{"formula": "InAl2C(10-10) slab", "sg": "P6_3/mmc", "case": "film thickness 10.8 Å", "xc": "PBEsol", "work function [eV]": 3.8}
{"formula": "MnFe4PtNi2", "sg": "Cm", "xc": "PBEsol", "lattice constant a [Å]": 16.99, "lattice constant b [Å]": 2.725, "lattice constant c [Å]": 4.227, "density [g/cm³]": 10.31, "mean distance to the nearest neighbour [Å]": 2.424, "β of the conventional cell [°]": 103.5}
{"formula": "Au2AgSn", "sg": "P4/mmm", "case": "neutral Au-on-Ag antisite (AuAg), 32-atom supercell", "xc": "HSE06", "density of states within about 0.4 eV of the Fermi level [states/eV per atom]": 0.257}
{"formula": "Sr2PdAg(110) slab", "sg": "Fm-3m", "case": "film thickness 7.9 Å", "xc": "HSE06", "work function [eV]": 2.6}
{"formula": "Y2Cu3Al2", "sg": "C2/m", "xc": "PET-MAD-S 1.6 (machine-learned potential)", "bulk modulus [GPa]": 78}
{"formula": "YNiSiN", "case": "thin film exposing the (100) face, thickness t ≈ 7 Å (ordered-cell indices), Fe substitution at the outermost Ni sites", "xc": "PBEsol", "net magnetic moment [μB/atom]": 0.2}
{"formula": "SbPS4", "sg": "C2221", "case": "Bi substituting for Sb, 1 in 8", "xc": "vdW-DF3-opt1", "computed widest gap near the Fermi level [eV]": 1.769, "computed gap between filled and empty levels [eV]": 1.769}
{"formula": "Bi2O2Te", "sg": "I4/mmm", "case": "Be substituting for Bi, 1 in 10", "xc": "PBEsol", "density of states within about 0.4 eV of the Fermi level [states/eV per atom]": 0.151}